## orthorhombic Cd₂HgS₂Se [Cmc2₁, No. 36], point defect Al(Hg), site fraction 1/6
r2SCAN results
lattice constant a: 12.64 Å
lattice constant b: 7.306 Å
lattice constant c: 6.911 Å
mean distance from the doped site to its 4 nearest neighbours: 2.367 Å
change in volume per atom: -0.428 %

## Ba3InSe4Cl [I4/mcm], neutral Cl vacancy, 36-atom cell
PBEsol+D3 results
remark: doubtful: the result may owe much to the strain of another method's geometry
computed widest gap near the Fermi level: 2.211 eV
computed gap between filled and empty levels: 0.000 eV

## cubic perovskite SrFeO₃, point defect Hf(Sr), site fraction 1/7
PBEsol+DMFT results
largest lasting moment of a d shell in the paramagnet: 4.163 μB
largest instantaneous moment of a d shell: 4.265 μB

## tetragonal Nb₃B₂ [P4/mbm, No. 127], point defect Sc(Nb) (6-fold site), site fraction 1/18
optB88-vdW results
density of states within about 0.4 eV of the Fermi level: 0.382 states/eV per atom

## cubic Ti₆Al₂N [Fm3̄m, No. 225], point defect Zr(Ti), site fraction 1/24
r2SCAN results
remark: doubtful: the cells may differ in a second way, such as a distortion that only some of them made, so their differences needn't come from the stated change
substitution energy: 0.2 eV

## trigonal RbKZn₂P₂ [P3̄m1, No. 164]
PBEsol results
elastic Debye temperature: 318.9 K

## triclinic Fe₃Co₃Ni [P1, No. 1], point defect Ga(Co) (next to 4 Co, 6 Fe and 4 Ni), site fraction 1/12
PBEsol results
lattice constant a: 2.424 Å
lattice constant b: 3.945 Å
lattice constant c: 8.275 Å
mean distance from the doped site to its 14 nearest neighbours: 2.601 Å
change in volume per atom: 0.632 %

## rhombohedral SrCaRhGa(112̄0) slab [R3m, No. 160], 6.4 Å thick film
PBEsol results
computed band gap: 0.0 eV